Crystal & Symmetry & Case & lab value & Functional & Remark & Result \\
\hline
Ir2PtNiSi4 & Pm & neutral Ir-on-Pt antisite, 32-atom cell, from the pure elements & - & r²SCAN & - & energy of formation -0.03 eV \\
C15 ZrV$_{2}$ & - & Ti atom occupying a Zr lattice site ($\mathrm{Ti_{Zr}}$), 25% Ti & - & r²SCAN & - & electronic DOS in a window of about ±0.4 eV centered on the Fermi energy 1.684 states/eV per atom \\
CdZn$_{3}$Se$_{2}$Te$_{2}$ & Cmm2 & - & - & PBE+D3(BJ) & - & calculated E$_{g}$ 0.62 eV \\
TiSnS$_{4}$ & P-3m1 & As atom occupying a S lattice site ($\mathrm{As_{S}}$) (next to 3 Ti), 25% As & - & LDA & - & calculated electronic gap between occupied and empty levels 0.000 eV \\
Sc$_{3}$Al$_{2}$N$_{5}$ & R-3m & - & - & GGA-PBEsol & - & volume per atom 10.0 Å³ per atom \\
MoW$_{2}$S$_{6}$ & Cm & 2D form, 1 layer & - & HSE06@PBE & - & calculated E$_{g}$ 2.21 eV \\
HfGeO$_{4}$ (hafnium germanate) & I4$_{1}$/a & (001)-oriented surface, 5.2 Å film & - & GGA-PBEsol & - & E$_{vac}$ − E$_{CBM}$ 4.02 eV \\
MgZnGeO$_{4}$ & I2$_{1}$2$_{1}$2$_{1}$ & neutral vacant Ge site ($\mathrm{Vac_{Ge}}$), 28-atom cell & - & HSE06@PBE & doubtful & calculated maximum gap around the Fermi energy 2.362 eV \\
ZrSnS$_{2}$Se$_{2}$ & P3m1 & - & - & HSE & - & calculated maximum gap around the Fermi energy 1.290 eV; calculated electronic gap between occupied and empty levels 1.290 eV \\
NbSnSe2Te2 & P2/m & sheet, 2 layers & - & rev-vdW-DF2 & - & energy of cleavage 0.34 J/m2 \\
Mg2In & P-62m & Au substituting for Mg (12-fold site), 16.7% Au & - & PW91 & - & electronic DOS in a window of about ±0.4 eV centered on the Fermi energy 0.382 states/eV per atom \\
Mg2Zr3O8 & P63mc & neutral Mg-on-Zr antisite, 26-atom cell & - & PBE0@PBE & - & calculated maximum gap around the Fermi energy 3.121 eV; calculated electronic gap between occupied and empty levels 2.915 eV; net spin magnetic moment per cell 2 Bohr magnetons; maximum site-projected spin moment 0.430 Bohr magnetons \\
Ni2Cu3 & C2/m & (001) surface, 7.9 Å film & - & r²SCAN & - & electronic DOS in a window of about ±0.2 eV centered on the Fermi energy 1.004 states/eV per atom \\
rutile NiF2 & P42/mnm & - & ordered moment 2 μB (tetragonal, for Ni, 23 K) & GGA-PBEsol & - & maximum site-projected spin moment 1.562 Bohr magnetons \\
ZnTe (zinc telluride) & - & (110)-oriented surface, 10.9 Å film & surface energy 0.56 J/m² ((110) face, fracture energy, fracture experiments) & PBE+D3(BJ) & - & surface energy σ 0.47 J/m2 \\
gamma-TiCu(110) slab & - & 6.6 Å film & - & LDA & - & WF 4.47 eV \\